First-principles data

crystal & method & shortest bond from adsorbate Al to surface Al [Å] & minimum adsorbate–surface C–Al distance [Å] & minimum adsorbate–surface Cl–Al distance [Å] & d(Al–C) in the adsorbate [Å] & longest C-C bond length in the adsorbate [Å] & d(Al–Cl) in the adsorbate [Å] \\
\hline
AlCpCl adsorbed on Al-terminated Ni2Al3(10-11) & rev-vdW-DF2 & 2.62 & 2.06 & 2.39 & 1.98 & 1.56 & 2.38 \\